Task: estimate the LAK on r2SCAN geometries result for a Zn atom (bonded to 4 O; 3.80 Å from the defect) at an O vacancy (charge +2; the missing O was bonded to 2 Ga and 1 Zn; nearest metals Ga at 2.3 Å, Zn at 2.4 Å, Ga at 2.4 Å, Ga at 3.1 Å and In at 3.5 Å) in am-InGaZnO4 (remark: such values missed their lab check; a learned potential made the glass; the sign means little, as η is near 1).
Answer: zinc-67 quadrupolar coupling C_Q 24.9 MHz

Q: What does optB88-vdW//r2SCAN+rVV10 give for the reaction [C5H9O2]* + Ru(EtCp)2 → EtCp* + [C5H9O2]Ru(EtCp) (Ru(EtCp)2 = bis(ethylcyclopentadienyl)ruthenium) at a full inhibitor layer of pivalic acid (bound by tBuCOOH + OH* → C5H9O2* + H2O; 0.7 per nm²) on methylated amorphous SiO2 (a model of SiOCH), with 2.8 Si-CH3 and 1.4 OH per nm² (1.45 nm² cell) (remark: not checked against measurements; one patch of a glass that a learned potential made; the slab may have a lower form)?
A: The ΔEr for non-interacting reactants going to non-interacting products is 2.63 eV.